According to HSE12, an Ag dopant on a Cu site (AgCu) (5-fold site) in CaCu$_{2}$As$_{2}$ (space group No. 67) (1 of 12 replaced) has a N(E) within ~0.4 eV of E$_{F}$ of 0.179 states/eV per atom.